Calculated properties

- LaY3P4 [R-3m]: r2SCAN+rVV10 V/N 24 Å³/atom
- KCuP2S6 [P1]: r2SCAN V/N 22 Å³/atom
- Y3AlI3 [P-31m]: r2SCAN theoretical density 4.46 g cm⁻³, cohesive energy per atom 3.83 eV/atom, total density of states (TDOS) at EF 0.44 per eV per atom
- GaVMo2O6 [R3]: r2SCAN+U+rVV10 maximum atomic magnetic moment μ_max 1.67 μB, magnetization 0.00 T, energy of the lowest non-ferromagnetic order relative to the ferromagnetic state -195 meV per magnetic atom
- hollandite-type KCr4O8: r2SCAN V/N 11 Å³/atom
- double perovskite NaBa2ReO6: r2SCAN+rVV10 magnetic moment 0.0 μB/atom
- CsLuZn3Se5 [R3m]: r2SCAN+rVV10 magnetic moment 0.0 μB/atom
- β-Ca3Al2N4: r2SCAN theoretical density 3.21 g cm⁻³, decomposition energy (negative if stable) -10 meV/atom, cohesive energy per atom 4.96 eV/atom; vs experimental value: Ca3Al2N4 (monoclinic, first polymorph): density = 3.097 g/cm³ (single crystal, calculated from X-ray cell)
- Y2Rh3Ir3B [R3m]: r2SCAN ΔHf -0.7 eV/atom
- delafossite CoPdO2 [R-3m]: r2SCAN V/N 10 Å³/atom
- Mn2V3O8 [C2/m]: r2SCAN maximum atomic magnetic moment μ_max 4.03 μB, magnetization 0.00 T, energy of the lowest non-ferromagnetic order relative to the ferromagnetic state -4 meV per magnetic atom
- KPbNbTcO6 [F-43m]: r2SCAN+rVV10 ΔHf -2.2 eV/atom
- baria [P63/mmc]: PBE ΔHf -2.5 eV/atom; vs experimental value: BaO (Fm-3m): formation enthalpy = -553.5 kJ/mol
- Rb2MnSe2 [Ibam]: r2SCAN+rVV10 bulk modulus B0 24 GPa
- AgHgSCl [Pbam]: HSE06 calculated Eg^dir 2.30 eV
- NaMg2PBr2 [P-3m1], gap: G0W0, wavelength: 589, thickness: 500: r2SCAN+rVV10 with independent particles and G0W0's gap, at 589 nm index of refraction at λ = 589 nm (if hν is below the direct bandgap) 2.04, birefringence Δn at 589 nm for a photon energy below the direct gap 0.112